Simulation summary

Calculations on BeMgO2 [P3m1, no. 156] with r²SCAN (remark: doubtful) yield a hole mass (harmonic mean over directions) of 1.320 m_e.